DFT results

According to DFT-PBEsol, neutral vanadium on the Mo site (site 1 of 3) in VMo3Ge5Si3 (Pm, No. 6) (24-atom cell) has a density of states within about 0.4 eV of the Fermi level of 0.355 states/eV per atom.
At the optPBE-vdW level, CaLaSe2 (I41/amd, No. 141) shows a density of states within about 0.4 eV of the Fermi level of 0.444 states/eV per atom.